Q: What does PBEsol give for the (100) surface plane of Zr6MoRh (space group I4/mmm) (7.0 Å film)?
A: The work function is 4.05 eV.

Q: What does HSE06+D3(BJ) give for a freestanding sheet of BiTeSe4 (space group P-1) (3 layers)?
A: The work function is 6.08 eV.

Task: estimate the r2SCAN+rVV10 result for the (0001) surface plane of Fe6Ga (space group R-3m) (17.1 Å film).
Answer: work function 3.84 eV

Q: What does HSE06 give for the (001) surface of Ti4W (space group P21/m) (6.9 Å film)?
A: The work function is 3.23 eV.

Task: estimate the r2SCAN result for the (100) surface plane of Y4SiAs2Se (space group I-4m2) (5.7 Å film).
Answer: work function 3.82 eV

Q: What does PBEsol give for the (100) surface plane of Ta8W (space group I4/mmm) (9.8 Å film)?
A: The work function is 3.90 eV.

Task: estimate the r2SCAN+SOC result for the (110) surface plane of HfZr4Zn (space group P4/mmm) (6.6 Å film).
Answer: work function 3.98 eV

Q: What does TASK give for bismuth at the hafnium position (BiHf) (next to 6 Se) in a sheet of Hf3Zr2S4Se6 (1 in 6)?
A: The work function is 6.40 eV.

Q: What does rMS-RPBEl give for the (0001) surface plane of Mn2Ga2Si (space group P-3m1) (10.0 Å film)?
A: The work function is 4.30 eV.

Task: estimate the LDA result for the (100) surface of Ag7Al (space group I4/mmm) (10.1 Å film).
Answer: work function 4.45 eV

Task: estimate the HSE06 result for silicon at the arsenic position (SiAs) in a sheet of InAsS3 (1 in 4) (remark: doubtful).
Answer: work function 5.20 eV

Q: What does BEEF-vdW give for a (100) film of MgPtIn (about 14 Å thick)?
A: The work function is 4.13 eV.